Computed values

According to r2SCAN + SOC + Boltzmann transport with a constant mean free path, monoclinic AgAuTe4 [P2/c] (r²SCAN geometry, b < a < c setting) (remark: not checked against measurements; without dispersion, so weakly bound layers or chains may lie too far apart; its Fermi surface is small, so slight doping could change this greatly; it has a gap, or nearly one, in some functional, so may be no metal) has a relative resistivity change in a transverse magnetic field (orbital effect, averaged over three axes, B times mean free path of 100 T nm) of 7.0 %, a relative resistivity change in a transverse magnetic field (orbital effect, averaged over three axes, B times mean free path of 1000 T nm) of 390 %, a three-axis-averaged longitudinal orbital magnetoresistance at Bλ = 100 T·nm of 1.4 % and a three-axis-averaged longitudinal orbital magnetoresistance at Bλ = 1000 T·nm of 12 %.